Relaxed structures from a DFT study of Au on Ge's site at the Lomer edge dislocation in Ge (Fd-3m)

They can include metastable forms and reference structures, such as a clean host or a free molecule. Learned potentials proposed many of the starting structures, and made any amorphous part.

The defect in the dipole's cell (AuGe559, charge -1), relaxed in r2SCAN:
560
Lattice="19.962 -20.1924 -2.0262 19.9653 20.1924 1.9898 0 0 16.0607" pbc="T T T"
Ge 30.612 -4.79 -0.164
Ge 26.409 -4.944 -0.055
Ge 34.809 -4.945 -0.054
Ge 27.786 -0.558 -0.082
Ge 33.442 -0.552 -0.07
Ge 20.049 -18.034 -0.017
Ge 22.152 -16.592 -0.02
Ge 18.178 -16.539 -0.011
Ge 20.494 -12.269 -0.019
Ge 24.5 -12.274 -0.024
Ge 16.589 -12.212 -0.015
Ge 12.658 -12.089 -0.012
Ge 26.565 -10.85 -0.028
Ge 10.644 -10.765 -0.01
Ge 14.663 -10.766 -0.015
Ge 18.562 -10.793 -0.018
Ge 22.501 -10.817 -0.024
Ge 8.645 -6.774 -0.007
Ge 12.64 -6.773 -0.012
Ge 16.517 -6.61 -0.016
Ge 20.396 -6.488 -0.024
Ge 24.436 -6.441 -0.032
Ge 28.57 -6.309 -0.032
Ge 32.649 -6.311 -0.025
Ge 10.643 -5.476 -0.01
Ge 6.781 -5.266 -0.006
Ge 14.507 -5.266 -0.014
Ge 18.355 -5.056 -0.021
Ge 22.337 -5.029 -0.03
Ge 9.398 -1.311 -0.009
Ge 11.89 -1.312 -0.011
Ge 5.638 -0.821 -0.002
Ge 15.648 -0.82 -0.018
Ge 1.609 -0.743 0
Ge 19.681 -0.743 -0.022
Ge 23.723 -0.687 -0.031
Ge 37.497 -0.681 -0.037
Ge 30.612 -3.241 1.892
Ge 28.242 -1.954 1.942
Ge 32.977 -1.952 1.946
Ge 19.677 -19.445 1.99
Ge 22.334 -15.159 1.988
Ge 18.362 -15.127 1.995
Ge 20.398 -13.693 1.99
Ge 24.422 -13.739 1.984
Ge 16.519 -13.583 1.993
Ge 10.643 -9.428 1.998
Ge 14.661 -9.427 1.994
Ge 18.562 -9.398 1.99
Ge 22.504 -9.364 1.982
Ge 26.568 -9.351 1.982
Ge 30.609 -9.334 1.978
Ge 8.63 -8.104 2.001
Ge 12.658 -8.104 1.996
Ge 16.589 -7.98 1.991
Ge 20.491 -7.916 1.985
Ge 24.505 -7.913 1.975
Ge 28.576 -7.834 1.97
Ge 10.643 -4.174 1.998
Ge 6.868 -3.903 2.001
Ge 14.419 -3.904 1.994
Ge 18.17 -3.638 1.985
Ge 22.159 -3.595 1.978
Ge 26.28 -3.493 1.963
Ge 34.938 -3.492 1.965
Ge 8.871 -2.599 1.999
Ge 12.416 -2.601 1.997
Ge 5.189 -2.219 2.005
Ge 16.097 -2.218 1.99
Ge 20.051 -2.153 1.985
Ge 24.079 -2.109 1.976
Ge 37.139 -2.107 1.967
Ge 8.275 1.972 2.002
Ge 13.014 1.972 1.994
Ge 4.107 2.113 2.007
Ge 17.184 2.113 1.989
Ge 21.206 2.155 1.984
Ge 25.141 2.228 1.982
Ge 36.08 2.232 1.981
Ge 28.839 2.594 1.962
Ge 32.383 2.594 1.969
Ge 10.643 3.241 1.998
Ge 6.303 3.496 2.002
Ge 14.986 3.496 1.994
Ge 19.102 3.6 1.991
Ge 23.078 3.652 1.992
Ge 26.836 3.9 1.981
Ge 34.385 3.902 1.977
Ge 30.611 4.169 1.976
Ge 8.621 7.829 1.999
Ge 12.671 7.829 1.997
Ge 16.754 7.918 1.995
Ge 20.76 7.924 1.99
Ge 24.663 7.98 1.983
Ge 28.595 8.103 1.981
Ge 10.645 9.338 1.994
Ge 14.687 9.342 1.997
Ge 18.751 9.374 1.994
Ge 22.692 9.401 1.988
Ge 26.59 9.425 1.986
Ge 24.734 13.584 1.986
Ge 20.856 13.704 1.992
Ge 16.819 13.751 1.994
Ge 22.897 15.135 1.989
Ge 18.916 15.162 1.989
Ge 30.608 -4.774 3.948
Ge 20.043 -18.039 3.999
Ge 22.146 -16.594 3.994
Ge 18.168 -16.548 3.998
Ge 20.495 -12.266 3.996
Ge 24.498 -12.275 3.993
Ge 16.588 -12.212 4.001
Ge 12.656 -12.09 4.004
Ge 26.566 -10.851 3.99
Ge 10.645 -10.765 4.006
Ge 14.663 -10.767 4.001
Ge 18.562 -10.792 3.998
Ge 22.503 -10.815 3.991
Ge 8.645 -6.773 4.008
Ge 12.64 -6.773 4.003
Ge 16.519 -6.608 3.999
Ge 20.398 -6.488 3.991
Ge 24.434 -6.447 3.984
Ge 28.561 -6.31 3.975
Ge 32.656 -6.31 3.977
Ge 10.643 -5.475 4.005
Ge 6.779 -5.265 4.009
Ge 14.508 -5.266 4.001
Ge 18.358 -5.055 3.994
Ge 22.34 -5.029 3.988
Ge 34.81 -4.95 3.977
Ge 26.407 -4.95 3.978
Ge 9.397 -1.311 4.006
Ge 11.89 -1.312 4.004
Ge 5.634 -0.822 4.013
Ge 15.652 -0.821 3.997
Ge 1.601 -0.746 4.015
Ge 19.687 -0.746 3.993
Ge 23.733 -0.695 3.986
Ge 37.487 -0.693 3.979
Ge 27.836 -0.558 3.97
Ge 33.386 -0.557 3.976
Ge 7.863 0.555 4.01
Ge 13.424 0.555 4.001
Ge 3.757 0.694 4.014
Ge 17.53 0.694 3.997
Ge 21.577 0.746 3.992
Ge 25.607 0.828 3.985
Ge 35.615 0.829 3.981
Ge 29.364 1.315 3.98
Ge 31.858 1.315 3.984
Ge 10.645 4.777 4.006
Ge 6.436 4.958 4.01
Ge 14.855 4.958 4.003
Ge 18.92 5.034 3.999
Ge 22.892 5.064 3.997
Ge 26.747 5.265 3.986
Ge 34.473 5.265 3.984
Ge 30.611 5.471 3.984
Ge 8.592 6.309 4.006
Ge 12.696 6.309 4.004
Ge 16.829 6.452 4.003
Ge 20.856 6.499 4.001
Ge 24.736 6.61 3.992
Ge 28.614 6.771 3.989
Ge 32.607 6.772 3.985
Ge 14.687 10.841 4.009
Ge 18.749 10.828 4.001
Ge 22.691 10.796 3.995
Ge 26.59 10.766 3.993
Ge 24.665 12.213 3.995
Ge 16.749 12.278 3.999
Ge 20.762 12.275 3.998
Ge 12.68 12.356 3.999
Ge 19.094 16.598 3.998
Ge 23.08 16.553 3.997
Ge 21.202 18.039 3.996
Ge 19.676 -19.446 6.007
Ge 22.331 -15.162 6.002
Ge 18.361 -15.128 6.004
Ge 20.396 -13.694 6
Ge 24.418 -13.743 5.998
Ge 16.518 -13.583 6.008
Ge 10.643 -9.428 6.013
Ge 14.662 -9.425 6.008
Ge 18.563 -9.397 6.005
Ge 22.505 -9.363 5.998
Ge 26.572 -9.342 5.994
Ge 30.608 -9.333 5.994
Ge 8.629 -8.104 6.016
Ge 12.657 -8.103 6.011
Ge 16.589 -7.979 6.006
Ge 20.492 -7.915 6.001
Ge 24.505 -7.912 5.996
Ge 28.585 -7.821 5.993
Ge 10.643 -4.174 6.013
Ge 6.868 -3.904 6.017
Ge 14.42 -3.904 6.01
Ge 18.173 -3.639 6.002
Ge 22.161 -3.597 5.997
Ge 26.278 -3.495 5.993
Ge 34.941 -3.496 5.994
Ge 30.611 -3.242 5.992
Ge 8.87 -2.599 6.014
Ge 12.416 -2.601 6.012
Ge 5.188 -2.219 6.02
Ge 16.099 -2.218 6.005
Ge 20.053 -2.153 6.002
Ge 24.079 -2.108 5.999
Ge 37.139 -2.108 5.989
Ge 28.245 -1.963 5.992
Ge 32.974 -1.964 5.996
Ge 8.273 1.971 6.017
Ge 13.015 1.971 6.009
Ge 4.103 2.111 6.022
Ge 17.186 2.112 6.004
Ge 21.211 2.152 6
Ge 25.159 2.218 5.995
Ge 36.061 2.219 5.993
Ge 28.838 2.599 5.991
Ge 32.382 2.597 5.998
Ge 10.643 3.239 6.013
Ge 6.3 3.495 6.017
Ge 14.987 3.494 6.01
Ge 19.106 3.598 6.006
Ge 23.087 3.643 6.002
Ge 26.838 3.906 5.997
Ge 34.383 3.905 5.993
Ge 30.611 4.174 5.995
Ge 8.62 7.828 6.015
Ge 12.671 7.827 6.013
Ge 16.755 7.917 6.013
Ge 20.759 7.926 6.005
Ge 24.664 7.981 5.999
Ge 28.596 8.102 5.997
Ge 10.645 9.336 6.011
Ge 14.687 9.34 6.014
Ge 18.75 9.376 6.008
Ge 22.692 9.401 6.003
Ge 26.592 9.425 6.001
Ge 24.733 13.585 6.002
Ge 16.821 13.744 6.009
Ge 20.854 13.704 6.006
Ge 22.895 15.135 6.004
Ge 18.913 15.162 6.005
Ge 20.046 -18.038 8.016
Ge 22.148 -16.594 8.01
Ge 18.176 -16.54 8.009
Ge 20.493 -12.268 8.01
Ge 24.498 -12.275 8.002
Ge 16.589 -12.212 8.017
Ge 12.658 -12.089 8.019
Ge 26.565 -10.852 7.999
Ge 10.644 -10.765 8.021
Ge 14.663 -10.766 8.015
Ge 18.561 -10.792 8.012
Ge 22.501 -10.816 8.006
Ge 8.645 -6.773 8.023
Ge 12.641 -6.772 8.018
Ge 16.519 -6.608 8.014
Ge 20.399 -6.488 8.008
Ge 24.435 -6.447 8.005
Ge 28.562 -6.31 8.01
Ge 32.657 -6.311 8.012
Ge 10.642 -5.476 8.021
Ge 6.78 -5.266 8.025
Ge 14.508 -5.266 8.017
Ge 18.358 -5.056 8.01
Ge 22.341 -5.029 8.008
Ge 34.81 -4.951 8.009
Ge 26.407 -4.949 8.01
Ge 30.61 -4.774 8.035
Ge 9.397 -1.311 8.022
Ge 11.89 -1.312 8.02
Ge 5.634 -0.822 8.028
Ge 15.652 -0.821 8.013
Ge 1.601 -0.746 8.032
Ge 19.687 -0.745 8.01
Ge 23.732 -0.694 8.009
Ge 37.487 -0.694 8.002
Ge 27.836 -0.558 8.011
Ge 33.384 -0.558 8.018
Ge 7.862 0.555 8.025
Ge 13.424 0.555 8.016
Ge 3.757 0.693 8.03
Ge 17.53 0.694 8.012
Ge 21.576 0.747 8.01
Ge 25.608 0.828 8.008
Ge 35.614 0.827 8.004
Ge 29.363 1.316 8.005
Ge 31.857 1.315 8.01
Ge 10.645 4.775 8.02
Ge 6.434 4.957 8.024
Ge 14.855 4.957 8.017
Ge 18.922 5.031 8.012
Ge 22.892 5.063 8.005
Ge 26.747 5.265 8.005
Ge 34.472 5.264 8.004
Ge 30.61 5.47 8.006
Ge 8.592 6.307 8.021
Ge 12.696 6.307 8.019
Ge 16.832 6.449 8.016
Ge 20.857 6.498 8.011
Ge 24.736 6.609 8.007
Ge 28.614 6.771 8.005
Ge 32.607 6.772 8.001
Ge 14.682 10.849 8.019
Ge 18.749 10.827 8.017
Ge 22.69 10.796 8.01
Ge 26.59 10.766 8.007
Ge 24.664 12.213 8.009
Ge 16.748 12.279 8.018
Ge 20.761 12.276 8.014
Ge 12.669 12.371 8.02
Ge 19.093 16.595 8.016
Ge 23.079 16.553 8.013
Ge 21.2 18.038 8.013
Ge 19.682 -19.446 10.023
Ge 22.334 -15.158 10.017
Ge 18.362 -15.128 10.021
Ge 20.397 -13.694 10.017
Ge 24.422 -13.739 10.012
Ge 16.518 -13.584 10.024
Ge 10.643 -9.429 10.028
Ge 14.662 -9.425 10.023
Ge 18.562 -9.397 10.02
Ge 22.504 -9.364 10.014
Ge 26.566 -9.352 10.005
Ge 30.608 -9.335 10.009
Ge 8.629 -8.105 10.031
Ge 12.656 -8.104 10.026
Ge 16.588 -7.98 10.021
Ge 20.49 -7.916 10.016
Ge 24.504 -7.914 10.015
Ge 28.572 -7.838 10.013
Ge 10.643 -4.174 10.029
Ge 6.868 -3.904 10.032
Ge 14.42 -3.904 10.025
Ge 18.172 -3.638 10.017
Ge 22.16 -3.594 10.015
Ge 26.281 -3.491 10.022
Ge 34.939 -3.493 10.024
Ge 8.871 -2.599 10.03
Ge 12.416 -2.601 10.027
Ge 5.189 -2.219 10.036
Ge 16.098 -2.218 10.021
Ge 20.052 -2.153 10.018
Ge 24.079 -2.106 10.022
Ge 37.138 -2.108 10.012
Ge 28.243 -1.953 10.042
Ge 32.975 -1.956 10.047
Ge 8.273 1.971 10.032
Ge 13.014 1.971 10.024
Ge 4.105 2.112 10.037
Ge 17.183 2.113 10.019
Ge 21.206 2.156 10.016
Ge 25.142 2.229 10.009
Ge 36.078 2.23 10.006
Ge 28.838 2.594 10.021
Ge 32.383 2.592 10.027
Ge 10.642 3.239 10.028
Ge 6.301 3.495 10.031
Ge 14.985 3.495 10.024
Ge 19.102 3.599 10.02
Ge 23.079 3.651 10.012
Ge 26.837 3.902 10.013
Ge 34.384 3.901 10.009
Ge 30.611 4.169 10.015
Ge 8.62 7.827 10.027
Ge 12.671 7.827 10.025
Ge 16.755 7.916 10.022
Ge 20.76 7.923 10.019
Ge 24.664 7.98 10.014
Ge 28.596 8.102 10.012
Ge 10.645 9.335 10.028
Ge 14.686 9.341 10.024
Ge 18.751 9.374 10.024
Ge 22.692 9.4 10.018
Ge 26.59 9.425 10.015
Ge 24.733 13.584 10.017
Ge 16.821 13.743 10.03
Ge 20.855 13.703 10.023
Ge 22.895 15.135 10.021
Ge 18.913 15.162 10.026
Ge 30.609 -3.244 10.091
Ge 20.049 -18.034 12.029
Ge 22.152 -16.592 12.024
Ge 18.174 -16.542 12.028
Ge 20.494 -12.268 12.026
Ge 24.499 -12.274 12.02
Ge 16.589 -12.212 12.031
Ge 12.658 -12.089 12.033
Ge 26.564 -10.851 12.017
Ge 10.644 -10.766 12.036
Ge 14.663 -10.766 12.03
Ge 18.561 -10.792 12.027
Ge 22.501 -10.817 12.021
Ge 8.645 -6.774 12.038
Ge 12.64 -6.773 12.033
Ge 16.518 -6.608 12.029
Ge 20.396 -6.487 12.022
Ge 24.436 -6.441 12.019
Ge 28.568 -6.312 12.01
Ge 32.647 -6.308 12.018
Ge 10.642 -5.476 12.036
Ge 6.78 -5.266 12.04
Ge 14.506 -5.266 12.032
Ge 18.355 -5.056 12.026
Ge 22.337 -5.03 12.024
Ge 26.407 -4.945 12.041
Ge 34.807 -4.944 12.042
Ge 9.397 -1.311 12.037
Ge 11.889 -1.312 12.035
Ge 5.637 -0.822 12.044
Ge 15.648 -0.82 12.028
Ge 1.608 -0.744 12.047
Ge 19.68 -0.743 12.024
Ge 23.723 -0.681 12.025
Ge 37.496 -0.686 12.019
Ge 7.864 0.555 12.04
Ge 13.421 0.556 12.031
Ge 3.761 0.694 12.045
Ge 17.525 0.695 12.027
Ge 21.568 0.748 12.024
Ge 25.596 0.844 12.011
Ge 35.627 0.842 12.007
Ge 29.358 1.288 12.022
Ge 31.861 1.285 12.026
Ge 10.645 4.776 12.035
Ge 6.436 4.959 12.039
Ge 14.854 4.958 12.031
Ge 18.918 5.034 12.027
Ge 22.892 5.062 12.024
Ge 26.746 5.262 12.021
Ge 34.473 5.263 12.018
Ge 30.61 5.474 12.019
Ge 8.593 6.309 12.036
Ge 12.696 6.309 12.034
Ge 16.828 6.452 12.031
Ge 20.857 6.497 12.028
Ge 24.735 6.608 12.022
Ge 28.612 6.771 12.02
Ge 32.608 6.772 12.015
Ge 14.686 10.841 12.031
Ge 18.75 10.826 12.032
Ge 22.691 10.795 12.025
Ge 26.59 10.765 12.022
Ge 24.664 12.212 12.025
Ge 16.748 12.278 12.039
Ge 20.761 12.275 12.03
Ge 12.677 12.358 12.043
Ge 19.095 16.597 12.035
Ge 23.081 16.553 12.029
Ge 21.202 18.039 12.03
Ge 30.601 -4.792 12.146
Ge 27.783 -0.554 12.059
Ge 33.435 -0.556 12.068
Ge 19.686 -19.443 14.037
Ge 22.335 -15.158 14.032
Ge 18.362 -15.129 14.037
Ge 20.397 -13.695 14.033
Ge 24.423 -13.74 14.028
Ge 16.518 -13.584 14.038
Ge 10.643 -9.428 14.043
Ge 14.662 -9.426 14.038
Ge 18.562 -9.397 14.035
Ge 22.504 -9.364 14.028
Ge 26.568 -9.35 14.025
Ge 30.608 -9.328 14.024
Ge 8.629 -8.105 14.046
Ge 12.657 -8.104 14.041
Ge 16.589 -7.98 14.036
Ge 20.49 -7.917 14.031
Ge 24.503 -7.915 14.025
Ge 28.569 -7.829 14.021
Ge 10.643 -4.174 14.044
Ge 6.871 -3.904 14.047
Ge 14.416 -3.905 14.04
Ge 18.163 -3.638 14.032
Ge 22.142 -3.589 14.027
Ge 26.273 -3.434 14.021
Ge 34.947 -3.434 14.027
Au 30.615 -3.086 14.019
Ge 8.872 -2.6 14.045
Ge 12.415 -2.601 14.042
Ge 16.092 -2.218 14.036
Ge 20.039 -2.153 14.031
Ge 24.059 -2.112 14.027
Ge 37.159 -2.112 14.022
Ge 28.294 -1.994 14.017
Ge 32.928 -1.989 14.033
Ge 8.275 1.972 14.047
Ge 13.014 1.972 14.039
Ge 17.182 2.114 14.034
Ge 21.204 2.157 14.031
Ge 25.142 2.225 14.029
Ge 36.078 2.226 14.022
Ge 28.843 2.594 14.023
Ge 32.378 2.593 14.028
Ge 10.643 3.241 14.043
Ge 6.303 3.496 14.047
Ge 14.985 3.496 14.039
Ge 19.101 3.6 14.036
Ge 23.081 3.649 14.033
Ge 26.838 3.896 14.027
Ge 34.383 3.897 14.023
Ge 30.611 4.173 14.026
Ge 8.62 7.829 14.043
Ge 12.67 7.828 14.041
Ge 16.753 7.918 14.039
Ge 20.76 7.923 14.035
Ge 24.663 7.98 14.029
Ge 28.595 8.102 14.027
Ge 10.645 9.338 14.046
Ge 14.687 9.342 14.041
Ge 18.751 9.374 14.04
Ge 22.691 9.4 14.033
Ge 26.59 9.425 14.031
Ge 24.734 13.584 14.031
Ge 20.856 13.704 14.038
Ge 16.818 13.75 14.045
Ge 22.896 15.135 14.036
Ge 18.915 15.163 14.043
Ge 5.194 -2.219 14.051
Ge 4.107 2.113 14.052
Ge 13.422 0.556 16.047
Ge 17.526 0.695 16.042
Ge 21.571 0.747 16.039
Ge 25.594 0.841 16.043
Ge 35.628 0.847 16.04
Ge 29.361 1.284 16.026
Ge 31.864 1.287 16.029
Ge 14.854 4.959 16.047
Ge 18.918 5.034 16.043
Ge 22.891 5.063 16.04
Ge 26.746 5.262 16.032
Ge 34.473 5.263 16.03
Ge 30.61 5.475 16.032
Ge 12.696 6.31 16.05
Ge 16.828 6.452 16.047
Ge 20.856 6.498 16.044
Ge 24.736 6.608 16.037
Ge 28.612 6.771 16.035
Ge 32.609 6.772 16.031
Ge 14.686 10.843 16.05
Ge 18.75 10.827 16.047
Ge 22.691 10.796 16.04
Ge 26.589 10.766 16.037
Ge 24.664 12.213 16.04
Ge 16.749 12.277 16.05
Ge 20.761 12.275 16.044
Ge 19.112 16.603 16.048
Ge 23.089 16.554 16.043
Ge 21.214 18.039 16.044
Ge 7.865 0.556 16.055
Ge 3.763 0.695 16.06
Ge 10.645 4.778 16.05
Ge 6.437 4.959 16.054
Ge 8.592 6.31 16.052
Ge 12.683 12.363 16.052
